Computed values

InSb [F-43m], in tension along [111], other stresses relaxed by r2SCAN => transverse strain ε$_⊥$ orthogonal to [1$\bar{1}$0] and the load under an applied tensile strain of 1% -0.2 %, transverse strain ε$_⊥$ orthogonal to [1$\bar{1}$0] and the load under an applied tensile strain of 2.5% -0.5 %, transverse strain ε$_⊥$ orthogonal to [1$\bar{1}$0] and the load under an applied tensile strain of 5% -1.0 %, transverse strain ε$_⊥$ orthogonal to [1$\bar{1}$0] and the load under an applied tensile strain of 7.5% -1.4 %, transverse strain ε$_⊥$ orthogonal to [1$\bar{1}$0] and the load under an applied tensile strain of 10% -1.7 %, transverse strain ε$_⊥$ orthogonal to [1$\bar{1}$0] and the load under an applied tensile strain of 12.5% -1.9 %
polar-face SiO$_2$/4H-SiC interface model 4, C atom (bonded to 1 C at 1.57 Å and 3 Si at 1.92 to 1.95 Å; 1.6 Å from the defect's centre; 1.3 Å into the 4H-SiC from the interface at the Si face (0001) of 4H-SiC) at a C dangling bond (backed by three C, a C on a Si site of the top layer) (charge 0; spin moment 1 μB; 1.1 Å into the 4H-SiC from the interface at the Si face (0001) of 4H-SiC) in a stack by HSE06 ΔSCF (remark: atoms' shifts narrowly missed their lab check; one small model of the interface; the mean of any spin-split line) => C 1s core-level shift relative to the mean binding energy inside defect-free 4H-SiC 0.87 eV
rock-salt magnesia, F$_{i}$ center, charge state -1, free-carrier scattering neglected, defect concentration 1 × 10²⁰ cm⁻³ by r2SCAN + T-matrix and Boltzmann transport (remark: this method missed its lab check on dopants that give free carriers; the defect's scattering is probably a little low; may not be converged in the phonon mesh) => k$_L$ (T = 200 K) 48.2 W/m·K, k$_L$ (T = 400 K) 27.9 W/m·K, k$_L$ (T = 600 K) 19.1 W/m·K
CF adsorption complex on clean Cu(111), adsorbed without dissociation, 1.14/nm² by vdW-DF2 (remark: the same calculation in r2SCAN+rVV10 missed its lab check) => adsorbate binding energy E$_b$ (more negative = stronger binding) -2.61 eV
Ce-doped polar orthorhombic (Pca2_1) ZrO$_2$ with Ce on 6.25% of cation sites, the dopants filling adjacent cation planes normal to the polar phase's c axis in turn, no applied stress, Zr$_{30}$Ce$_2$O$_{64}$ model cell, single-domain crystal, axis convention: 1 the longest axis, 3 parallel to P on the fluorite-referenced branch by HSE06 (remark: not checked against measurements) => elastic tensor component C$_{11}$ 338 GPa, elastic tensor component C$_{22}$ 399 GPa, elastic tensor component C$_{33}$ 392 GPa, elastic tensor component C$_{23}$ 133 GPa, elastic tensor component C$_{13}$ 100 GPa, elastic tensor component C$_{12}$ 133 GPa
diffusion of subsurface O toward the Al/Ni-terminated NiAl(110) surface, adsorbed oxygen at 10.0 atoms per nm² (7 per cell), only the most loosely bound atom below the surface, moving from its most favorable site between 2.15 and 4.3 Å deep to the most favorable one at most 2.15 Å deep by r2SCAN+rVV10 on rescaled rev-vdW-DF2 geometries (remark: not checked against measurements) => overall energy barrier without zero-point correction 0.58 eV
reaction Br2* → 2 Br* on Si-terminated hexagonal MoSi2(10-11) by harmonic transition-state theory on optB88-vdW//rev-vdW-DF2 (remark: the same calculation in rev-vdW-DF2 missed its lab check on barriers; the surface itself rearranges; no saddle, as the path falls straight to the products; a reactant or product has no intact minimum) => lg(k$_{rev}$/s⁻¹) at 300 °C, site-normalised, unit coverages -11.2
(0001) face of ruthenium with 25% of its hcp hollows filled by oxygen in a 2×2 superstructure, Se atom (in HSe; bonded to H, and to 3 Ru of the surface) of reacted H2Se (split into HSe (on Ru) and H (on Ru)), adsorption density 0.99 nm⁻² by r2SCAN ΔSCF on r2SCAN+rVV10 geometries (remark: its lab check passed, but had no case like this; its calibration, in a metal, may not carry over; other products may be lower) => Se 3d5/2 BE (vs. E$_F$, one-point calibration to experiment) 54.62 eV
vacant O site near the interface of amorphous Al$_2$O$_3$ on bixbyite-phase In$_2$O$_3$(001), 2.5 Å into the bixbyite In2O3 from interface 2, total charge +1, reaction: H in the O vacancy → the vacancy + H on a nearby anion by r2SCAN (remark: one path at one site in one model; the products have a lower arrangement; not checked against measurements) => reverse activation energy 0.67 eV, reaction energy 1.07 eV
α-quartz SiO2(0001) with 9.7 geminal silanols per nm², O atom (bonded to O and Si of the surface) of reacted atomic O (turned into HO2 (with OH from the slab, on Si)), coverage 0.70 per nm² by HSE06 ΔSCF on r2SCAN+rVV10 geometries (remark: not checked against measurements; other products may be lower; less sure, as electrons probably drifted into a level that the hole pulls down) => ΔBE(O 1s) vs. gas-phase H$_2$O (reference O bonded to 2 H) -0.62 eV
zinc-blende ZnS [F-43m], N on S's site, in its lowest form at each charge by HSE06 (remark: not checked against measurements) => ε(0/−) − E$_v$ 0.36 eV, pressure coefficient of the (0/-1) transition level relative to the valence band maximum -75 meV/GPa, shift per unit pressure of the (0/-1) trap depth measured from the conduction band edge, E$_C$ − E$_T$ 138 meV/GPa
gas-phase reaction Mo((CH3)3CN)2Cl2 → Mo((CH3)3CN)(NH)Cl2 + CH3C(CH2)CH3 by transition-state theory on CCSD(T)//PBE0-D3(BJ) with Lindemann falloff (remark: the same calculation in ωB97M-V missed its lab check on main-group rates) => base-10 logarithm of the reaction rate constant in s⁻¹ at 300 °C in N$_2$ at 100 Pa -8.1
Mo(110), with half a layer of O in threefold hollows (2×1), reaction H2 → H* + H* (with one H going to the surface's O), 1.12 nm² cell by RPBE//r2SCAN+rVV10 (remark: not checked against measurements) => energy change of reaction from isolated reactants to adsorbed products 0.10 eV
monoclinic HfO2(010) between Pt(111) electrodes, O atom (bonded to 4 Hf at 2.07 to 2.33 Å; 4.1 Å into the monoclinic HfO2(010) from the electrode's outer plane) in a stack by LAK ΔSCF on r2SCAN geometries (remark: atoms' shifts narrowly missed their lab check; one small model of the interface; the oxide's binding energies are probably too high) => O 1s BE (vs. E$_F$, calibrated to one measured line) 530.47 eV
surface reaction Ir(CH$_3$C(CH$_2$)CH$_3$)F$_5$(ads) → IrF$_5$(ads) + CH$_3$C(CH$_2$)CH$_3$(ads) on IrAl(110) with mixed Al/Ir termination by harmonic transition-state theory on optB88-vdW//rev-vdW-DF2 (remark: the same calculation in rev-vdW-DF2 missed its lab check on barriers; the path may rise further; only an estimate, as no saddle converged) => decadic logarithm of the forward rate coefficient in s⁻¹ at 200 °C 9.8, decadic logarithm of the forward rate coefficient in s⁻¹ at 300 °C 10.3, decadic logarithm of the forward rate coefficient in s⁻¹ at 400 °C 10.6, lg(k$_{rev}$/s⁻¹) at 300 °C, site-normalised, unit coverages 3.7
amorphous indium-gallium oxide (3:1 In:Ga), O atom (neighbours Ga at 1.85 Å (which has 4 O), In at 2.12 Å (4 O), In at 2.17 Å (6 O)), defect-free, melt-quenched sample 2, broadened by 1 eV, energy scale aligned to the experimental peak of ZnO by r2SCAN with a full core hole (remark: not checked against measurements; a learned potential made the glass) => σ$_{peak}$ (O K-edge absorption, 1st of 3 peaks) 1.08 Mb, X-ray absorption cross-section σ at the 2nd of 3 O K-edge peaks 0.89 Mb, σ$_{peak}$ (O K-edge XAS, peak 3 of 3) 0.58 Mb